DFT results

According to transition-state theory on HSE06-D3(BJ)//r2SCAN+rVV10, the etch step (*O)SiF3 + H2O(g) → *OH + SiF3(OH)(g) (H2O breaking the last Si-O back bond; once the site has reacted with 2 HF) on α-cristobalite SiO2(101) with 4.9 NH2 per nm² (1.63 nm² cell) (remark: r2SCAN+rVV10 missed its lab check on barriers; the surface is metastable, as it has a lower form) has a log10 of the rate of crossing the barrier in s⁻¹ (from the gas at 1 Torr, per free site, 25 °C) of -11.2, a log10 of the rate of crossing the barrier in s⁻¹ (from the gas at 1 Torr, per free site, 250 °C) of -5.9, a log10 of the rate of crossing the barrier in s⁻¹ (from the gas at 1 Torr, per free site, 600 °C) of -3.0, a log10 of the rate constant of crossing the barrier in s⁻¹ (from the adsorbed state, 25 °C) of -6.5, a log10 of the rate constant of crossing the barrier in s⁻¹ (from the adsorbed state, 250 °C) of 1.8 and a log10 of the rate constant of crossing the barrier in s⁻¹ (from the adsorbed state, 600 °C) of 6.3.

At the transition-state theory on RPBE//r2SCAN+rVV10 level, the reaction N-H* + TiBr4 → N-TiBr3* + HBr (first ligand exchange) on β-Si3N4(0001) with 6.0 NH2 and 6.0 NH per nm² (1.50 nm² cell) (remark: r2SCAN+rVV10 missed its lab check on barriers; a lower path may exist) shows a log10 of the rate of crossing the barrier in s⁻¹ (from the gas at 1 Torr, per free site, 100 °C) of -18.3, a log10 of the rate of crossing the barrier in s⁻¹ (from the gas at 1 Torr, per free site, 200 °C) of -14.5, a log10 of the rate of crossing the barrier in s⁻¹ (from the gas at 1 Torr, per free site, 300 °C) of -12.0 and a log10 of the rate of crossing the barrier in s⁻¹ (from the gas at 1 Torr, per free site, 400 °C) of -10.2.

According to transition-state theory on RPBE//r2SCAN+rVV10, the reaction O-H* + SiH4 → O-SiH3* + H2 (first ligand exchange) on hydroxylated m-HfO2(-111) (2.3 terminal OH nm⁻², 2.3 bridging OH nm⁻²) (simulation cell of area 1.31 nm²) (remark: r2SCAN+rVV10 missed its lab check on barriers; the saddle may be that of another motion; this method's largest rise lies between other states) has a log10 of the rate of crossing the barrier in s⁻¹ (from the gas at 1 Torr, per free site, 100 °C) of -14.5, a log10 of the rate of crossing the barrier in s⁻¹ (from the gas at 1 Torr, per free site, 200 °C) of -11.2, a log10 of the rate of crossing the barrier in s⁻¹ (from the gas at 1 Torr, per free site, 300 °C) of -9.0 and a log10 of the rate of crossing the barrier in s⁻¹ (from the gas at 1 Torr, per free site, 400 °C) of -7.5.

According to transition-state theory on HSE06-D3(BJ)//r2SCAN+rVV10, the reaction Si2Cl6(g) → Si2Cl5* + Cl* (dissociative adsorption) at neighbouring atoms of two dimers in one row (bare Si and bare Si) on otherwise H-covered Si(001)-2×1 (2.36 nm² cell) (remark: r2SCAN+rVV10 missed its lab check on barriers) has a log10 of the rate of crossing the barrier in s⁻¹ (from the gas at 1 Torr, per free site, 400 °C) of 3.8, a log10 of the rate of crossing the barrier in s⁻¹ (from the gas at 1 Torr, per free site, 600 °C) of 3.0, a log10 of the rate of crossing the barrier in s⁻¹ (from the gas at 1 Torr, per free site, 800 °C) of 2.5, a log10 of the rate of crossing the barrier in s⁻¹ (from the gas at 1 Torr, per free site, 1000 °C) of 2.3, a log10 of the rate constant of crossing the barrier in s⁻¹ (from the adsorbed state, 400 °C) of 10.6 and a log10 of the rate constant of crossing the barrier in s⁻¹ (from the adsorbed state, 600 °C) of 10.9.

According to transition-state theory on HSE06-D3(BJ)//r2SCAN+rVV10 with a ωB97M-V cluster correction, the etch step (*Ge)2GeCl2 + HCl(g) → (*Ge)GeCl3 + *GeH (HCl breaking the Ge-Ge back bond; once the site has reacted with 1 HCl) on Ge(111) with a monolayer of H (one on each outermost Ge atom) (in-plane cell area of 1.25 nm²) (remark: r2SCAN+rVV10 missed its lab check on barriers) has a log10 of the rate of crossing the barrier in s⁻¹ (from the gas at 1 Torr, per free site, 25 °C) of -29.0, a log10 of the rate of crossing the barrier in s⁻¹ (from the gas at 1 Torr, per free site, 250 °C) of -15.1, a log10 of the rate of crossing the barrier in s⁻¹ (from the gas at 1 Torr, per free site, 600 °C) of -7.6, a log10 of the rate constant of crossing the barrier in s⁻¹ (from the adsorbed state, 25 °C) of -23.4 and a log10 of the rate constant of crossing the barrier in s⁻¹ (from the adsorbed state, 250 °C) of -8.0.

According to transition-state theory on rev-vdW-DF2//r2SCAN+rVV10, the etch step (*GeH)(*Si)2SiH + Cl2(g) → (*Si)2SiHCl + *GeHCl (Cl2 breaking the Si-Ge dimer bond) on H/Si0.5Ge0.5(100)-(2×1) at a coverage of one H on each dimer atom (central Si, starting bonds to H/Si/Si/Ge = 1.49/2.35/2.36/2.46 Å, dissociation of the 2.46 Å bond, 1.22 nm² per cell) (remark: r2SCAN+rVV10 missed its lab check on barriers; a lower path may exist; for an etchant aimed at that atom, though a free one may go elsewhere; one random arrangement of the alloy) has a log10 of the rate of crossing the barrier in s⁻¹ (from the gas at 1 Torr, per free site, 25 °C) of 3.5, a log10 of the rate of crossing the barrier in s⁻¹ (from the gas at 1 Torr, per free site, 250 °C) of 3.3, a log10 of the rate of crossing the barrier in s⁻¹ (from the gas at 1 Torr, per free site, 600 °C) of 3.4, a log10 of the rate constant of crossing the barrier in s⁻¹ (from the adsorbed state, 25 °C) of 8.9, a log10 of the rate constant of crossing the barrier in s⁻¹ (from the adsorbed state, 250 °C) of 10.4 and a log10 of the rate constant of crossing the barrier in s⁻¹ (from the adsorbed state, 600 °C) of 11.2.

At the transition-state theory on rev-vdW-DF2//r2SCAN+rVV10 level, the reaction NH3(g) + Cl* → NH2* + HCl(g) (exchange with a surface group; the molecule's H atom bonds to the surface group's Cl atom, and the rest of the molecule stays on the surface) at a surface Ga atom on otherwise uncovered (10-10) surface of GaN (H on an adjacent N, 1.32 nm² surface cell) (remark: not checked against measurements; a higher saddle may lie on the way; the barrier may be largely the molecule's release from another site; the products lie above the transition state) shows a log10 of the rate of crossing the barrier in s⁻¹ (from the gas at 1 Torr, per free site, 700 °C) of -2.4, a log10 of the rate of crossing the barrier in s⁻¹ (from the gas at 1 Torr, per free site, 900 °C) of -1.5, a log10 of the rate of crossing the barrier in s⁻¹ (from the gas at 1 Torr, per free site, 1100 °C) of -0.8, a log10 of the rate constant of crossing the barrier in s⁻¹ (from the adsorbed state, 700 °C) of 0.3, a log10 of the rate constant of crossing the barrier in s⁻¹ (from the adsorbed state, 900 °C) of 2.6 and a log10 of the rate constant of crossing the barrier in s⁻¹ (from the adsorbed state, 1100 °C) of 4.3.

According to transition-state theory on r2SCAN+rVV10, the etch step CH2F2(g) → CH2F (on 1 Al and 1 O) + F (on 1 Al) (CH2F2 breaking its C-F bond) on bare α-Al2O3(1-102) (1.22 nm² cell) (remark: not checked against measurements) has a log10 of the rate of crossing the barrier in s⁻¹ (from the gas at 1 Torr, per free site, 250 °C) of -3.9, a log10 of the rate of crossing the barrier in s⁻¹ (from the gas at 1 Torr, per free site, 600 °C) of -1.5, a log10 of the rate constant of crossing the barrier in s⁻¹ (from the adsorbed state, 25 °C) of -11.5, a log10 of the rate constant of crossing the barrier in s⁻¹ (from the adsorbed state, 250 °C) of -0.8 and a log10 of the rate constant of crossing the barrier in s⁻¹ (from the adsorbed state, 600 °C) of 4.9.

At the transition-state theory on HSE06-D3(BJ)//r2SCAN+rVV10 level, the reaction PH3(g) + Cl* → PH2* + HCl(g) (exchange with a surface group; the molecule's H atom bonds to the surface group's Cl atom, and the rest of the molecule stays on the surface) at a surface Ga atom on otherwise clean GaSb(110) (a neighbouring Sb bears H, 1.58 nm² cell) (remark: not checked against measurements; the products lie above the transition state; the saddle may be that of another motion) shows a log10 of the rate of crossing the barrier in s⁻¹ (from the gas at 1 Torr, per free site, 400 °C) of 2.5, a log10 of the rate of crossing the barrier in s⁻¹ (from the gas at 1 Torr, per free site, 550 °C) of 2.7, a log10 of the rate of crossing the barrier in s⁻¹ (from the gas at 1 Torr, per free site, 700 °C) of 2.8, a log10 of the rate constant of crossing the barrier in s⁻¹ (from the adsorbed state, 400 °C) of 4.9, a log10 of the rate constant of crossing the barrier in s⁻¹ (from the adsorbed state, 550 °C) of 6.4 and a log10 of the rate constant of crossing the barrier in s⁻¹ (from the adsorbed state, 700 °C) of 7.5.